Calculated properties

Within DFT (PBEsol), MnSbO4 (No. 13) is found to have a bulk modulus of 177 GPa.
Within hybrid DFT (HSE06), Li_Ga in Ti2GaC MAX phase (sublattice concentration 1/8) is found to have a density of states within about 0.4 eV of the Fermi level of 0.341 states/eV per atom.
La5Sn2Ge(010) surface (No. 55) (19.0 Å thick film) was studied in DFT (PBEsol), where its surface energy equals 0.95 J/m².
Co_Ru in B20 RuGe (sublattice concentration 1/16) was studied in DFT (PBEsol), where its substitution energy equals 0.29 eV.
Within rev-vdW-DF2, Ge_Al (site 2 of 5) in Ti2NbAl9 (No. 12) (sublattice concentration 1/27) is found to have a density of states within about 0.4 eV of the Fermi level of 0.337 states/eV per atom.
CdZn2STe2 (No. 156) was studied in r²SCAN+SOC, where its hole mass (harmonic mean over directions) equals 0.210 m_e.
Hg3ZnTe4 (R3m) was studied in PET-OMAD-S+D3(BJ) (machine-learned potential), where its energy of formation equals -0.10 eV per atom.
Within hybrid DFT (HSE06), HfRh2Ga (P4/mmm) is found to have a density of states within about 0.4 eV of the Fermi level of 0.334 states/eV per atom.